r2SCAN predicts that the Y$_{2}$C/Ge(111) metal-semiconductor junction has a γ$_{int}$ of -0.41 J m-2.

r2SCAN gives the TiGe$_{2}$/α-Ga$_{2}$O$_{3}$(0001) metal-semiconductor junction a γ$_{int}$ of -2.12 J m-2.

r2SCAN+rVV10 with HSE06 band edges predicts that an AlF$_{3}$(10-14) (R-3c)/SrTiO$_{3}$(110) (Pm-3m) heterostructure has a valence band lineup (AlF$_{3}$ measured from SrTiO$_{3}$) of -2.98 eV and a conduction band lineup (AlF$_{3}$ measured from SrTiO$_{3}$) of 4.43 eV.

r2SCAN+rVV10 gives the WSi$_{2}$(001) (I4/mmm)/InGaZnO$_{4}$(11-20) (R3m) interface (remark: this method failed a lab check: work of separation) a work of separation W$_{sep}$ of 2.45 J m-2.

a dielectric-dependent hybrid + spin-orbit coupling predicts that AgNbO3/KTa0.5Nb0.5O3 on AgNbO3(001) (remark: this method failed a lab check: barrier for electrons) has a conduction band lineup (KTa$_{0.5}$Nb$_{0.5}$O$_{3}$ measured from AgNbO$_{3}$) of 0.222 eV.

r2SCAN with HSE06 band edges predicts that the Tb/CdS(0001) metal-semiconductor junction (remark: this method failed a lab check: a barrier's change between two contacts on one III–V crystal; this method failed a lab check: a barrier's change between two nitrides or other such compounds on Si or Ge; 4f levels left out) has an electron barrier height of -0.31 eV and a hole barrier height of 2.47 eV.

r2SCAN with HSE06 band edges gives the ScPd/SiGe(110) metal-semiconductor junction (remark: this method failed its lab check) an electron barrier height of 0.57 eV and a hole barrier height of 0.47 eV.

r2SCAN with HSE06 band edges predicts that the VIr$_{3}$/ZnO(0001) metal-semiconductor junction (remark: this method failed its lab check) has an electron barrier height of -0.75 eV and a hole barrier height of 3.25 eV.

HSE06 gives H as an interstitial at the interface of Si on Si0.75Ge0.25(001) (1.66×10¹⁴ per cm²) (remark: the alloy is an ordered stand-in) an E(interstitial in Si$_{0.75}$Ge$_{0.25}$ bulk) − E(main interface site) of 0.04 eV, an energy difference, interfacial interstitial minus principal interface site of 0.00 eV and an energy of an interstitial in bulk Si relative to the main interface site of 0.00 eV.

r2SCAN+rVV10 gives Pmn21 Cu2ZnSiS4(010) on Fm-3m ZrO2(111) a work of separation W$_{sep}$ of 0.72 J m-2, a closest atomic contact across the interface of 2.06 angstrom and a potential step due to the interface dipole of 0.28 eV.

r2SCAN+rVV10 predicts that SrF$_{2}$(110) covered by Pd(111) has an equilibrium interfacial distance d$_{0}$ of 2.59 angstrom.

r2SCAN+rVV10 gives K-terminated KMgF$_{3}$(001) covered by Ni(001) (remark: this method failed a lab check: a work of adhesion's change between two substrates) a work of separation W$_{sep}$ of 0.34 J m-2, a metal–substrate work of adhesion W$_{a}$ (not exceeding 2σ_metal) of 0.34 J m-2 and a θ$_{c}$ of 152 deg.

r2SCAN+rVV10 with HSE06 band edges predicts that InTaO$_{4}$(−111) covered by Re(0001) has an electron barrier height of 2.08 eV.

r2SCAN+rVV10 gives tetragonal zirconia-structured HfO$_{2}$(001) covered by Pt(111) an equilibrium interfacial distance d$_{0}$ of 2.02 angstrom.

r2SCAN+rVV10 with HSE06 band edges predicts that Hf-terminated SrHfO$_{3}$(101) covered by Ru(0001) has an electron barrier height of 2.76 eV.

r2SCAN predicts that the Ta$_{3}$B$_{4}$/diamond(110) metal-semiconductor junction has a γ$_{int}$ of 4.33 J m-2.

r2SCAN predicts that C49-TiSi$_{2}$(021) contact to Si(110) with interstitial fluorine at the interface (1.19×10¹⁴ atoms/cm²) (remark: another sort of site lies lower; an idealized interface; this method failed its lab check) has an electron injection barrier at the contact of 0.29 eV and a hole barrier height of 0.49 eV.

r2SCAN with HSE06 band edges gives the ZrFe$_{2}$/Si(100) metal-semiconductor junction (remark: this method failed its lab check) an electron barrier height of 0.56 eV and a hole barrier height of 0.56 eV.

r2SCAN+rVV10 with HSE06 band edges predicts that a GdGaO$_{3}$(100) (Pnma)/CeO$_{2}$(110) (Fm-3m) heterostructure (remark: 4f levels left out) has a valence band lineup (GdGaO$_{3}$ measured from CeO$_{2}$) of -1.20 eV and a conduction band lineup (GdGaO$_{3}$ measured from CeO$_{2}$) of 1.15 eV.

r2SCAN gives Si(110)/NiSi$_{2}$(110) heterointerface with Se atoms occupying Si sites (1.59×10¹⁴ atoms/cm²) (remark: an idealized interface; this method failed its lab check) an energy for Si-site substitution in the NiSi$_{2}$ interior with respect to the main interfacial site of 1.22 eV.

HSE06 + spin-orbit coupling gives the Zn$_{0.625}$Cd$_{0.3125}$Mg$_{0.0625}$S$_{0.125}$Te$_{0.875}$/CdSe heterojunction on GaSb(001) a conduction band lineup (CdSe measured from Zn$_{0.625}$Cd$_{0.3125}$Mg$_{0.0625}$S$_{0.125}$Te$_{0.875}$) of -0.978 eV, a valence band lineup (Zn$_{0.625}$Cd$_{0.3125}$Mg$_{0.0625}$S$_{0.125}$Te$_{0.875}$ measured from CdSe) of 0.699 eV, a calculated E$_{g}$(Zn$_{0.625}$Cd$_{0.3125}$Mg$_{0.0625}$S$_{0.125}$Te$_{0.875}$) of 1.666 eV and a calculated E$_{g}$(CdSe) of 1.388 eV.

r2SCAN predicts that Sn incorporated on Ge or Si sites at the SiO$_{2}$/Si$_{0.5}$Ge$_{0.5}$(001) heterojunction interface (1.62×10¹⁴ atoms/cm²) (remark: energies inside the oxide are probably several eV too high; an idealized interface; this method failed its lab check) has an energy for Ge-site substitution in the Si$_{0.5}$Ge$_{0.5}$ interior with respect to the main interfacial site of 0.15 eV, an energy for Si-site substitution in the Si$_{0.5}$Ge$_{0.5}$ interior with respect to the main interfacial site of 0.13 eV, an energy at the Si site in the sixth atomic layer of Si$_{0.5}$Ge$_{0.5}$ relative to the main interface site of 0.12 eV, a solute energy measured from the principal interface site (substitutional for Ge, third Si$_{0.5}$Ge$_{0.5}$ atomic plane) of 0.00 eV, a solute energy measured from the principal interface site (substitutional for Si, third Si$_{0.5}$Ge$_{0.5}$ atomic plane) of 0.00 eV and a substitutional impurity energy on the silicon site in the second atomic plane of Si$_{0.5}$Ge$_{0.5}$, referenced to the principal interface site of 0.18 eV.

r2SCAN+rVV10 gives P-4m2 Si3Ge(112) [diamond structure (110)] on P-4m2 Ga2AsP(100) [zincblende (110)], fit 2 an ideal work of separation of 2.61 J m-2, a minimum atom–atom separation across the interface of 2.29 angstrom and an interface dipole barrier of 0.13 eV.

r2SCAN with HSE06 band edges gives the Mo/6H-SiC(000-1) metal-semiconductor junction (remark: this method failed its lab check) an electron barrier height of 0.85 eV and a hole barrier height of 2.06 eV. In experiments on Mo on SiC (6H), the Schottky barrier for electrons is 0.7 eV (300 K, n-type, C-V) and the Schottky barrier for holes is 1.6 eV (300 K, p-type, I-V).